| Compound | System | Functional | Remark | Result |
|---|---|---|---|---|
| wurtzite-type AlN with zinc substituted on 16.7% and titanium on 16.7% of the cation sites | stress-free, one quasi-random Al32Zn8Ti8N48 cell, uniform polarization reversal through the layered hexagonal structure | HSE06 on r2SCAN+rVV10 geometries | not checked against measurements | switching barrier 155.8 meV per formula unit |
| wurtzite-type AlN with magnesium substituted on 16.7% and tantalum on 8.33% of the cation sites | (0001) film at -2% biaxial strain, one quasi-random Al36Mg8Ta4N48 cell, lowest unconstrained path found for polarization reversal in 48 formula units | DFT-r2SCAN | not checked against measurements | switching barrier 86.0 meV per formula unit |
| Nb- and N-doped o-HfO₂ (Pca2₁), Nb on 3.12% of cation sites and N on 1.56% of anion sites | stress-free, one quasi-random Hf31NbO63N cell, uniform polarization reversal with the polar and spacer layers swapping roles | HSE06 on r2SCAN+rVV10 geometries | not checked against measurements; may be too low, as this method's own top may lie elsewhere; another path to the same state is lower | switching barrier 43.4 meV per formula unit |
| polar orthorhombic (Pca21) ZrO2 with Er on 6.25% of the cation sites and compensating vacancies on 1.56% of the O sites | stress-free, one quasi-random Zr30Er2O63 cell, uniform polarization reversal with oxygen crossing the cation planes, through Pbcm | DFT-PBEsol | not checked against measurements | switching barrier 136.8 meV per formula unit; energy of the reversed state relative to the start, with the dopants left in place 2.2 meV per formula unit; spontaneous polarization (half the charge switched along c) 66.3 μC/cm² |
| wurtzite-type AlN with magnesium substituted on 4.17% and vanadium on 2.08% of the cation sites | stress-free, one quasi-random Al45Mg2VN48 cell, lowest unconstrained path found for polarization reversal in 48 formula units | DFT (LDA) | not checked against measurements | switching barrier 89.1 meV per formula unit |
| polar orthorhombic Hf₀.₅Zr₀.₅O₂ whose cation sites are 6.25% Y and 6.25% Sc, with 3.12% of the O sites vacant to compensate | stress-free, one quasi-random Hf14Zr14Y2Sc2O62 cell, uniform polarization reversal with the polar and spacer layers swapping roles | DFT-r2SCAN | not checked against measurements; the polar phase is strongly distorted | switching barrier 38.8 meV per formula unit; energy of the reversed state relative to the start, with the dopants left in place 33.2 meV per formula unit; spontaneous polarization (half the charge switched along c) 35.9 μC/cm² |
| Si-alloyed polar Pca2₁ ZrO₂ with Si on 6.25% of cation sites | (001) film at -2% biaxial strain, one quasi-random Zr30Si2O64 cell, lowest unconstrained path found for polarization reversal in 32 formula units | DFT-r2SCAN | not checked against measurements; the path passes a structure below both polar states | switching barrier 3.2 meV per formula unit |
| wurtzite-type AlN with lithium substituted on 4.17% and vanadium on 4.17% of the cation sites | stress-free, one quasi-random Al44Li2V2N48 cell, uniform polarization reversal through the layered hexagonal structure | DFT-r2SCAN | not checked against measurements | switching barrier 176.8 meV per formula unit; energy of the reversed state relative to the start, with the dopants left in place 5.0 meV per formula unit; spontaneous polarization (half the charge switched along c) 133.6 μC/cm² |